{"compound": "In₃AsS₃", "space_group": "#38", "method": "DFT (r2SCAN)", "electron effective mass m* [mₑ]": 0.15}
{"compound": "ZnHgGeS₄", "space_group": "#82", "method": "DFT (r2SCAN)", "electron effective mass m* [mₑ]": 0.25}
{"compound": "nickel(II) selenate", "space_group": "#63", "method": "r²SCAN+rVV10", "electron effective mass m* [mₑ]": 2.64}
{"compound": "lithium manganese copper arsenide (Li₄Mn₂CuAs₃)", "space_group": "#194", "method": "DFT (r2SCAN)", "electron effective mass m* [mₑ]": 2.90}
{"compound": "CrSeCl", "space_group": "#51", "method": "r²SCAN+rVV10", "electron effective mass m* [mₑ]": 0.31}
{"compound": "Sr₂H₂S₃", "space_group": "#164", "method": "DFT (r2SCAN)", "electron effective mass m* [mₑ]": 0.53}
{"compound": "magnesium tin nitride", "space_group": "#33", "method": "DFT (r2SCAN)", "electron effective mass m* [mₑ]": 0.19}
{"compound": "dibarium silicide", "space_group": "#62", "method": "DFT (r2SCAN)", "electron effective mass m* [mₑ]": 0.33}
{"compound": "Ba2InSbSe5", "space_group": "Cmc21", "method": "r²SCAN+rVV10", "electron effective mass m* [mₑ]": 0.25}
{"compound": "SrAg₂SiSe₄", "space_group": "#23", "method": "r²SCAN+rVV10", "electron effective mass m* [mₑ]": 0.23}
{"compound": "rock-salt magnesium monoxide", "method": "DFT (r2SCAN)", "electron effective mass m* [mₑ]": 0.37}
{"compound": "YInTeSe", "space_group": "R3m", "method": "r²SCAN+rVV10", "electron effective mass m* [mₑ]": 0.71}